First-principles data

| formula | space group | method | computed widest gap near the Fermi level [eV] | computed gap between filled and empty levels [eV] |
|---|---|---|---|---|
| GaAl7N8 | Fmm2 | PBEsol | 2.900 | 2.900 |